Calculated properties

In_6 cluster on Si(111):H with each top-layer Si atom bonded to one H, energetically preferred 3D or upright adsorption geometry | r2SCAN+rVV10 | shortest In-In distance within the cluster 2.85 Å | shortest distance to a surface H atom 2.63 Å | net Bader charge on the cluster 0.30 e | net Hirshfeld spin moment on the cluster 0.0 μB | adhesion energy against the free cluster frozen in this shape (positive if bound) 0.81 eV